Simulation summary

Crystal  Symmetry  Method  Formation energy from the elements [eV/atom]  observed
tetragonal Nb₄N₃  -  DFT (r2SCAN)  -1.14  -
KNaSmNbO₅  P4/nmm  DFT (r2SCAN)  -2.92  -
HgCdO2  R-3m  DFT (r2SCAN)  -0.85  -
LaBiO₃  R3c  DFT (r2SCAN)  -2.45  -
MnRuO4  I41md  r2SCAN+U  -1.56  -
Ba3Sb2O6  P-1  DFT (r2SCAN)  -2.40  -
MnSe₂I₁₂  C2/m  r2SCAN+U+rVV10  -0.07  -
CsMgCl₃  P6₃/mmc  r2SCAN+rVV10  -2.35  -
ScIrO₄  P2₁/c  DFT (r2SCAN)  -2.06  -
Ba₃SnTeS₄  Cmcm  r2SCAN+rVV10  -1.80  -
Zn₂VIO₇  Pc  DFT (r2SCAN)  -1.53  -
CaMg2As2  P-3m1  DFT (r2SCAN)  -1.14  -
NdTeCl  P4/nmm  r2SCAN+rVV10  -2.22  -
Zn₄MnS₅  P3m1  DFT (r2SCAN)  -1.00  -
Na₂[B(OH)₄]Cl  P4/nmm  DFT (r2SCAN)  -1.71  -
Bi₄TeS₅  C2/m  r2SCAN+rVV10  -0.29  -
Ti₃O₃N₂  Cmc2₁  DFT (r2SCAN)  -2.56  -
Na₂BeGeCl₆  R3  r2SCAN+rVV10  -1.62  -
Ag3VSeS3  R3m  r2SCAN+rVV10  -0.40  -
CrTiTaO6  P42nm  r2SCAN+U  -3.02  -
U₂O₂Te  I4/mmm  DFT (r2SCAN)  -2.69  -
CdZnSeS  R3m  DFT (r2SCAN)  -0.79  -
MgS  R3m  DFT (r2SCAN)  -1.65  MgS (Fm-3m): formation enthalpy = -346 kJ/mol (298.15 K)
Y₂ZnSe₄  Fd-3m  r2SCAN+rVV10  -1.75  -